Calculated properties

When the reaction Ru(C2H5)Cp(CO)2* → Ru(cyclo[CCHCHCHCH])(C2H5)(CO)2* + H* on Ru(10-15) precovered with 8.9 O per nm² (1.69 nm² cell) is calculated with RPBE//rev-vdW-DF2 (remark: the layer has a lower arrangement that the search missed; the layer rearranges into a higher form than its reference, and a lower one may exist; the search may have missed a lower arrangement of the layer), the saddle-point energy with respect to the gaseous reactant is 0.83 eV.

We ran r2SCAN+rVV10//rev-vdW-DF2 on the loss of one H atom from adsorbed HCOOH to the Mo(110) surface, leaving HCOO* and H*, at a (CH3)3CN precoverage of 2.9 per nm² (cell cross-section 1.75 nm^2) (remark: the same calculation in rev-vdW-DF2 missed its lab check on clean surfaces' barriers; any barrier to entering the layer is left out) and found that its saddle-point energy with respect to the gaseous reactant is -1.12 eV.